Computed values

Task: estimate the r²SCAN+D3(BJ) result for WMo$_3$S$_4$Te$_4$ (space group Pm, #6) (+1% (001) biaxial strain).
Answer: DOS near E$_F$ (about ±0.4 eV) 0.304 states/eV per atom, strain energy 2.643 meV per atom and avg. in-plane stress (+ = tension) 1.877 GPa

Q: What does DFT-PBEsol give for NiCoRuAl3 (space group P4mm)?
A: The volume per atom is 12 Å^3/atom.